Computed values

Task: estimate the PET-OMAD-S (machine-learned potential) result for BiSe in P63/mmc (remark: doubtful: it includes the strain energy of another functional's geometry).
Answer: structural energy difference relative to the P-3m1 form 154.6 meV atom⁻¹